First-principles data

We ran GGA-PBE on KBa (P-6m2) and found that its volume per atom is 68.8 Å3/atom.